Calculated properties

[DFT (r2SCAN)] H2ZnSO5 in P-1, ε_biax = -3.6% in the (100) plane: effective mass of electrons = 0.48 m₀
[DFT-PBE] ScTaO4 (scandium orthotantalate) in P21, +1% [100] uniaxial strain, lateral dimensions fixed (remark: doubtful): effective mass of electrons = 2.75 m₀